compound; space group; system; method; remark; result
MgSb₂O₄; I4/mmm; -; HSE06; -; calculated least direct gap 2.13 eV
KBaLaI6; Fdd2; -; r2SCAN; -; calculated least direct gap 3.60 eV
LaAcCl₆; P2₁/m; -; r2SCAN+rVV10; -; volume 27.5 Å³/atom
LaPt₂Al₃; P6/mmm; -; r2SCAN; -; volume 18.6 Å³/atom
Lu₃TlAs₂S₂; R3̄m; -; rev-vdW-DF2; -; magnetic moment 0.00 μB/atom
Tl₂BaCr₂O₈; R3̄m; -; r2SCAN+rVV10; -; formation energy -2.06 eV/atom
Co₂PdF₆; P4₂/mnm; -; r2SCAN+U; -; volume 12.5 Å³/atom
V3FeAs2; P-4m2; -; PBEsol; -; "density 7.60 g/cm³; states at Fermi level 1.14 per eV per atom"
Na₃ReN₃; Cmcm; -; r2SCAN; -; magnetic moment 0.00 μB/atom
LiBa₂Pt₃; R3̄m; -; rev-vdW-DF2; -; volume 21.2 Å³/atom
LuBiWO6; P-1; -; HSE06; -; "calculated least direct gap 3.83 eV; density 9.21 g/cm³; energy above competing phases 28 meV/atom"
MnB₂O₄; I4̄; kelvin: 600; PBEsol+DMFT on the frontier bands at 600 K, paramagnetic; -; "paramagnet's gap by DMFT on the frontier bands 6.5 eV; paramagnet's lasting local moment along one axis by DMFT on the frontier bands 5 μB; instantaneous local moment along one axis by DMFT on the frontier bands 5 μB"
NaPrO2; I41/amd; -; r2SCAN; 4f moments left out; magnetic moment 0.00 μB/atom
HB₃O₅; P2₁; -; PBE; -; magnetic moment 0.00 μB/atom
Na₃W₄O₁₃; I4/mmm; -; r2SCAN; -; "density 6.93 g/cm³; cohesive energy 5.90 eV/atom; states at Fermi level 0.058 per eV per atom"
MgMnF₄; I4₁md; -; a study of an altermagnet's splitting in HSE06 (with r2SCAN+U's k-mesh correction); -; mean altermagnetic splitting in HSE06 0.061 eV
Y₂ScCu₃Al₃; Amm2; -; r2SCAN; -; volume 18.2 Å³/atom
KPF6; P63/m; -; r2SCAN; -; magnetic moment 0.00 μB/atom
ScRhSi; P6̄2m; -; r2SCAN; -; volume 15.7 Å³/atom
LiBaSb; Amm2; -; HSEsol; -; magnetic moment 0.00 μB/atom
Rb₃Nb₅O₁₀; Amm2; -; r2SCAN; -; magnetic moment 0.00 μB/atom
KCo2Te2; I4/mmm; -; r2SCAN; -; formation energy -0.36 eV/atom
double perovskite Sr2AlTaO6; Fm-3m; -; the Bethe-Salpeter equation (on r2SCAN's bands); -; "binding energy of the lowest singlet exciton by the Bethe-Salpeter equation 0.893 eV; height of the lowest singlet exciton above the lowest triplet 220.0 meV"
Ag₄BiTa₃O₁₂; R3̄; -; PBE; -; "density 8.92 g/cm³; energy above competing phases 112 meV/atom; cohesive energy 5.31 eV/atom; states at Fermi level 0.12 per eV per atom"